{"formula": "Cd2GeAs4", "sg": "Pnma", "case": "point defect Sb(Cd), 1-in-8 replacement", "xc": "PBEsol", "calculated HOMO-LUMO energy gap ΔE_HL [eV]": 0.000}